Compound; Symmetry; Method; Result
Sc2GeTe4; C2/m; vdW-DF3-opt2; net moment 0.00 μB/atom
scheelite-type silver pertechnetate; I41/a; HSE; calculated band gap 3.47 eV